Computed values

compound  symmetry  case  theory  result
Sr2Ti5O12  Amm2  -  r²SCAN  static relative permittivity 62.3
Hf1 N3 Sc2  P-3m1  -  r²SCAN  lowest plasma energy Ep over electric-field directions 4.58 eV; ratio of the second-largest to the largest principal plasma energy 1; planar-surface αs 38 %; visible light transmission (VLT) at 10 nm film thickness 95 %; plasmonic figure of merit −ε′/ε″ at 633 nm 2.43; reflectivity R(λ = 633 nm) 68 %
Sb2 Se5  P2_1  -  r2SCAN+rVV10  net magnetic moment μ 0.00 μB per atom
Sc3CS2  C2/m  spin-orbit: if heavy  r²SCAN  ρph(300 K) along the best-conducting direction (r2SCAN, SOC-corrected where applicable) 18.85 micro-ohm cm; resistivity anisotropy ρ_max/ρ_min (r2SCAN, with any spin-orbit correction) 1.42; phonon-limited resistivity at 77 K from the Ziman formula (r2SCAN, including any spin-orbit correction) 1.56 micro-ohm cm; temperature coefficient of the phonon-limited resistivity at room temperature 0.434 % per K; r2SCAN Drude scattering time τ of electrons at room temperature, including any SOC correction 14.5 fs; Drude plasma frequency from r2SCAN, SOC-corrected where applicable 4.00 eV
C3 Hf8 N2 (111) surface  C2/m  -  r²SCAN  work function 3.43 eV
B4 C3 Ti5  P-3m1  -  r²SCAN  volume per atom 9.3 Å3/atom
O3 Pb1 Rb2  C2/m  -  HSE  calculated band gap 2.09 eV
Co1 O8 Sn1 Ta2  Cmmm  -  a learned potential, harmonic, on a structure that the potential relaxed and DFT didn't  MLIP-predicted lowest ω_opt(Γ) (< 0 if imaginary) 34 1/cm; highest Γ-point phonon frequency without LO-TO splitting (machine-learning potential) 846 1/cm; lowest cell-doubling zone-boundary phonon frequency (MLIP, imaginary modes shown as negative) 38 1/cm; MLIP minimum phonon frequency ω_min (negative if imaginary, otherwise 0) 0 1/cm; highest phonon frequency from a machine-learned interatomic potential 863 1/cm; average phonon frequency from a machine-learning interatomic potential 376 1/cm
MnTi4(PO4)6  R-3  -  HSE  calculated smallest direct band-gap energy Eg,dir 4.11 eV
Ge2 Sb1 Sc3 Te8  Cm  -  r2SCAN+rVV10  formation energy per atom -0.74 eV/atom
Zr4TiSnO12  P21  (102) surface  r²SCAN  specific surface energy 1.31 J/m2
Pd1 Rb2 Te1  Cmcm  -  HSE  formation energy per atom -0.83 eV/atom
Cs3 Ga1 S3 (001) surface  C2/m  -  r²SCAN  specific surface energy 0.25 J/m2
Cd2 I1 P1  Pna2_1  -  r2SCAN+rVV10  net magnetic moment μ 0.00 μB per atom
GaAlSi2As2  P63mc  (11-20) surface  r2SCAN+rVV10  specific surface energy 1.13 J/m2
Cu4 Sr1 Zn2  Pnma  -  r²SCAN  Fermi-level density of states 0.339 per eV per atom